rhombohedral Sc₂InGaSe₆ [R3] by DFT (PBEsol) (remark: doubtful: two programs disagree under PBEsol) → m_e* 0.23 m_0
Ag3In4 [I4/mmm] by DFT (PBEsol) → formation energy 0.00 eV per atom
orthorhombic PbSiGe₂ [Pmm2] by PET-OMAD-S (machine-learned potential) → mean atomic volume 26.0 A^3/atom
tetragonal ordered MgS₀.₅Se₀.₅ [P4̄m2], ε_[001] = +0.8%, uniaxial by DFT-LDA → mean atomic volume 24.1 A^3/atom